Calculated properties

## (111)-oriented bixbyite In₂O₃ with 3.4 oxygen atoms per nm² of its clean surface exchanged for fluorine at 2 F per O, 1.78 nm² cell
r²SCAN+rVV10 results
remark: a rebuilt layer, which a real surface needn't reach
ΔV_vac relative to the unmodified surface, referenced to the bulk-like potential in the slab interior: 0.61 eV

## 2×1-reconstructed Si₀.₅Ge₀.₅(100) surface, one Cl per dimer atom, after 6.5 Cl per square nanometre are replaced by F, 1.23 nm² cell
RPBE//r²SCAN+rVV10 results
remark: a rebuilt layer, which a real surface needn't reach; one random arrangement of the alloy; r2SCAN+rVV10 missed its lab check on level shifts
ΔV_vac relative to the unmodified surface, referenced to the bulk-like potential in the slab interior: -0.52 eV

## restructured clean β-Ga₂O₃(010) after O-to-Br exchange of 5.1 O nm⁻² at 2 Br per O removed, 1.37 nm² cell
rev-vdW-DF2//r²SCAN+rVV10 results
remark: a rebuilt layer, which a real surface needn't reach
ΔV_vac relative to the unmodified surface, referenced to the bulk-like potential in the slab interior: -0.02 eV

## surface-fluorinated wurtzite ZnO(0001) bearing 5.6 × 10¹⁴ bridging F/cm², after adsorption of 0.9 × 10¹⁴ HF molecules/cm², 1.08 nm² cell
rev-vdW-DF2//r²SCAN+rVV10 results
remark: a rebuilt layer, which a real surface needn't reach; the polar slab has an unscreened field
ΔV_vac relative to the unmodified surface, referenced to the bulk-like potential in the slab interior: -0.25 eV

## rearranged OH-terminated amorphous Al₂O₃ after adsorption of 7.2 HF/nm², 1.11 nm² cell
rev-vdW-DF2//r²SCAN+rVV10 results
remark: a rebuilt layer, which a real surface needn't reach; one patch of a glass that a learned potential made
ΔV_vac relative to the unmodified surface, referenced to the bulk-like potential in the slab interior: 1.54 eV

## InP(110) surface carrying 5.4 adsorbed fluorine atoms per nm², with no adsorbates beforehand, 1.47 nm² cell
r²SCAN+rVV10 results
remark: a rebuilt layer, which a real surface needn't reach; this method missed its lab check on level shifts
ΔV_vac relative to the unmodified surface, referenced to the bulk-like potential in the slab interior: 0.47 eV

## F-substituted m-ZrO₂(-111), initially bare, with 6.8 O per nm² removed and 2 F added for each, 1.33 nm² cell
HSE06//r²SCAN+rVV10 results
ΔV_vac relative to the unmodified surface, referenced to the bulk-like potential in the slab interior: 2.37 eV

## HCl-adsorbed MgO(100) (surface density 2.8 HCl nm⁻², no preadsorbed species), 1.41 nm² cell
RPBE//r²SCAN+rVV10 results
remark: a rebuilt layer, which a real surface needn't reach
ΔV_vac relative to the unmodified surface, referenced to the bulk-like potential in the slab interior: 1.62 eV

## rearranged, fluorinated (-111) surface of monoclinic HfO₂ with fluorine on it, after exchange of 4.6 oxygen atoms per square nanometer for 2 F each, 1.31 nm² cell
HSE06//r²SCAN+rVV10 results
remark: a rebuilt layer, which a real surface needn't reach
ΔV_vac relative to the unmodified surface, referenced to the bulk-like potential in the slab interior: -0.33 eV

## H-passivated Si(110) slab, one H per top Si atom, with 1.6 HF per square nanometre adsorbed on it, 1.25 nm² cell
r²SCAN+rVV10 results
remark: a rebuilt layer, which a real surface needn't reach; this method missed its lab check on level shifts
ΔV_vac relative to the unmodified surface, referenced to the bulk-like potential in the slab interior: 0.37 eV

## reconstructed hydroxylated hexagonal La₂O₃(0001) (OH-terminated) with 10.0 OH/nm² replaced by F, 1.20 nm² cell
r²SCAN+rVV10 results
remark: a rebuilt layer, which a real surface needn't reach
ΔV_vac relative to the unmodified surface, referenced to the bulk-like potential in the slab interior: 1.44 eV

## monolayer MoS₂ with 8.6 Cl per nm² adsorbed, 1.40 nm² cell
rev-vdW-DF2//r²SCAN+rVV10 results
remark: a rebuilt layer, which a real surface needn't reach
ΔV_vac relative to the unmodified surface, referenced to the bulk-like potential in the slab interior: 0.93 eV